Within DFT (r2SCAN), Tb$_2$MoSi$_2$ in C2/m is found to have a bulk modulus of 103 GPa.
CsZr$_9$Se$_{12}$ in P$\bar{6}$2m was studied in DFT (r2SCAN), where its bulk modulus equals 39 GPa.
SrCa2Al2N4 in Cc was studied in DFT (r2SCAN), where its bulk modulus equals 114 GPa.
Ba3Ga2N4 in Pnna was studied in r2SCAN+rVV10, where its bulk modulus equals 84 GPa.
Within r2SCAN+rVV10, ordered In$_{0.25}$Ga$_{0.75}$As in I$\bar{4}$2m is found to have a bulk modulus of 71 GPa.
Ag$_4$CdAl$_3$ in P3m1 was studied in DFT (r2SCAN), where its bulk modulus equals 97 GPa.
Ca$_9$ReO$_9$ in P4/nmm was studied in DFT (r2SCAN), where its bulk modulus equals 120 GPa.
FeNiB in Fmmm was studied in DFT (r2SCAN), where its bulk modulus equals 246 GPa.
Within r2SCAN+rVV10, CdBe$_4$Te$_5$ in I$\bar{4}$m2 is found to have a bulk modulus of 57 GPa.
LiIrPd3Zn3 in Cmme was studied in DFT (r2SCAN), where its bulk modulus equals 153 GPa.
KHfTa16Bi2 in P4mm was studied in r2SCAN+rVV10, where its bulk modulus equals 127 GPa.
GaSn$_2$Bi in I$\bar{4}$2d was studied in DFT (r2SCAN), where its bulk modulus equals 42 GPa.
Within r2SCAN+rVV10, BaCuP in P63/mmc is found to have a bulk modulus of 66 GPa.
Pb$_2$GeO$_6$ in Pbcn was studied in DFT (r2SCAN), where its bulk modulus equals 160 GPa.
Within DFT (r2SCAN), HfNi5Pt5ZnAl8 in I-4 is found to have a bulk modulus of 187 GPa.
Ti$_9$W$_2$O$_{24}$ in C222 was studied in r2SCAN+U, where its bulk modulus equals 151 GPa.